Simulation summary

Crystal & Symmetry & System & Theory & ΔE_f [eV per atom] & lab value \\
\hline
Mg4CoNi3Si4 & Pm & - & r²SCAN & -0.4 & - \\
TeSe2 & C2 & - & r2SCAN+D3 & 0.0 & - \\
Ta4Fe5Si3 & Amm2 & - & PBE & -0.5 & - \\
Li3Ga3Te2O12 & P2 & - & r²SCAN & -1.7 & - \\
SrGeB2O6 & P4cc & spin-restricted & r²SCAN & -2.5 & - \\
NaSbSe2 & C2/c & - & r2SCAN+rVV10 & -0.8 & - \\
potassium hexafluoroniobate(V) & R3m & - & PBE & -3.1 & - \\
Hf2Cr3Fe & R-3m & - & PBE & -0.1 & - \\
GdPd2Au & P4/mmm & - & r²SCAN & -0.8 & - \\
LiCuZnGa & F-43m & - & r²SCAN & -0.2 & - \\
GdPd3B & Pm-3m & - & r²SCAN & -0.6 & - \\
RuRhSi & Pnma & - & r²SCAN & -0.5 & - \\
Na3Ac2Ta3O12 & R-3 & - & HSE06 & -2.9 & - \\
LiCrTe2 & Fd-3m & - & r²SCAN & -0.7 & - \\
divanadium pentoxide & C2/m & - & r2SCAN+rVV10 & -2.5 & V2O5 (Pmmn): formation enthalpy -373 kcal/mol (298 K) \\
LiVCl3 & P6322 & - & PBE+U & -1.7 & - \\
Mn2NF & Cm & - & r²SCAN & -1.3 & - \\
CaHg2 & P6/mmm & - & r²SCAN & -0.5 & CaHg2 (phase not stated): formation enthalpy -169 kJ/mol, or -0.584 eV/atom (298 K, Knudsen effusion mass spectrometry) \\
Sr2CuFeO6 & Fm-3m & - & r2SCAN+U & -1.9 & - \\
ScNi4Rh & F-43m & - & PBEsol & -0.3 & - \\
K2MnPdF6 & I4/mmm & - & r2SCAN+U & -2.6 & - \\
BaInPb & P63/mmc & - & r²SCAN & -0.7 & - \\
sodium ferrite & C2221 & - & r2SCAN+U & -1.7 & NaFeO2 (phase not stated): formation enthalpy -706.1 kJ/mol (298.15 K) \\
MnPtSi & Pnma & - & r²SCAN & -0.7 & - \\
CdZn3S4 & Pmn21 & - & r²SCAN & -0.9 & - \\
sulfur(VI) oxide & Pna21 & - & r2SCAN+rVV10 & -1.1 & SO3 (β, P21/c): formation enthalpy -454.5 kJ/mol, or -1.178 eV/atom (298 K) \\
CsCrH3 & P3121 & - & r²SCAN & 0.0 & - \\
CrSCl & Pmmn & - & PBE & -0.9 & - \\
NaSrOsTcO6 & P21 & - & r²SCAN & -1.9 & - \\
(C6O2Cl4)(Cl2) & P-1 & - & r2SCAN+D4 & -0.2 & - \\
NiAu(CN)3 & C2/m & - & r²SCAN & 0.4 & - \\
K3Cu6S7 & P-4m2 & - & r²SCAN & -0.6 & - \\